Crystal; Symmetry; Case; Functional; Result
Ca2CdSb2; #62; temperature: 900, bands: hse06; Boltzmann transport at a constant relaxation time (r²SCAN's bands fitted to HSE06's, with spin-orbit coupling); Seebeck coefficient without doping at 900 K -38 μV/K
Na2MgGeTe4; #121; -; TASK; calculated excess of the least direct gap over the band gap in TASK 0.00 eV
BaZr4Te8; #166; -; the bands' velocities (r²SCAN, with PBEsol's spin-orbit correction); plasma energy in r2SCAN, with any correction for spin-orbit coupling 2.61 eV
Cu2CdSnSeS3(001) slab; #8; -; r²SCAN+rVV10; surface energy 0.46 J/m2